Simulation summary

[r2SCAN+rVV10] 3L MoS₂/WS₂/WS₂ (bottom → top, AbA CaC AbA), sites lettered from the bottom, anions in capitals, strained to a common lattice (remark: not checked against measurements): lattice constant = 3.173 Å, biaxial strain of the MoS2 layer = 0.05 %, biaxial strain of the WS2 layer = -0.02 %, interlayer binding energy (per interface) = 21.97 meV/Å², electrostatic potential step (vacuum above minus below) = 32.9 mV, out-of-plane 2D polarization (positive upward) = 0.291 pC/m
[rev-vdW-DF2//r2SCAN+rVV10] Ga-adatom-stabilized clean GaN(000-1)-(2×2) surface, reaction C3H8(g) → CH(CH3)2* + H* (dissociative adsorption; CH(CH3)2 goes to the Ga adatom and H to the N rest atom) at an adatom and the nearest rest atom (bare Ga and bare N), 1.05 nm² cell (remark: r2SCAN+rVV10 missed its lab check on barriers): activation barrier (from the adsorbed state) = 1.06 eV, transition-state energy (relative to the separated reactants) = 0.68 eV, reverse barrier = 3.06 eV, overall barrier (largest rise from any state to a later one) = 1.06 eV